Compound, Symmetry, System, Method, Remark, Result
tetragonal Au6Si, "P4/mmm, #123", "Cu_Au defect (site 2 of 3), 1 in 24", MS-B86bl, -, N(E) within ~0.4 eV of EF 0.314 states/eV per atom
ScSnTe, P4/nmm, "In substituting for Sc, 1 in 8", PBEsol, -, N(E) within ~0.4 eV of EF 0.543 states/eV per atom
Mn2Ga5, P4/mbm, "(100) surface, 4.3 Å film", PBEsol, -, surface energy γ 1.40 J m-2
triclinic B5Br2Cu10In5Se18, "P1, #1", far pair, PBEsol, -, E(pair) − E(isolated defects) -0.832 eV
(10-11) rhombohedral Ge2Mg2Rh3 surface, "R-3m, #166", 3.6 Å film, HSE06, -, work function Φ 3.71 eV
tetragonal Al2CuLiSe4, "I-4, #82", "Pb_Li defect, 1 in 8", r²SCAN+SOC, doubtful, substitutional energy 4.43 eV
RuAl2, I4/mmm, "(101) surface, 14.6 Å film", SCAN, doubtful: it includes the strain energy of another functional's geometry, surface energy γ 2.61 J m-2
Ca3ZnAl3Ge2, P-62m, "neutral Zn-on-Ge antisite, 27-atom cell, from the pure elements", r²SCAN, -, defect formation energy 1.04 eV
(100) orthorhombic HgS surface, "Pmn21, #31", 9.6 Å film, CHGNet 0.3.0 (machine-learned potential), -, surface energy γ 0.00 J m-2
(10-10) hexagonal GdInPd surface, "P-62m, #189", 6.6 Å film, PBEsol, -, N(E) within ~0.2 eV of EF 1.571 states/eV per atom; DOS spin polarization near EF -36.54 %; largest on-site spin moment 7.024 μB
tetragonal CoPt2W, "I4/mmm, #139", -, MACE-MPA-0 (machine-learned potential), -, elastic stiffness coefficient c44 161.5 GPa; VRH Poisson's ratio 0.300; polycrystalline longitudinal sound velocity 5.054 km/s; polycrystalline transverse sound velocity 2.704 km/s; Debye temperature from elastic constants 369.1 K
hexagonal CoGa3Sc3Sn2, "P-62m, #189", -, MACE-MPA-0 (machine-learned potential), -, average volume per atom 19.3 Å^3/atom
Ti4CuGaN2, P-6m2, "Mn substituting for Cu, 1 in 4", r²SCAN, -, unit-cell edge length a 2.980 Å; length of lattice vector c 13.26 Å; average bond length at the dopant site (12 nearest neighbors) 2.875 Å; change in cell volume per atom 0.831 %
tetragonal RuTa2W2, "I4/mmm, #139", "Ru_Ta⁰ defect, 25-atom cell, from the pure elements", rMS-RPBEl, doubtful: it includes the strain energy of another functional's geometry, defect formation energy 1.22 eV
rhombohedral SeSiY2, "R-3m, #166", -, LDA, doubtful: it includes the strain energy of another functional's geometry, ΔHf -1.42 eV atom⁻¹
cubic Cd4STe3, "P-43m, #215", -, r²SCAN, -, theoretical band gap 1.01 eV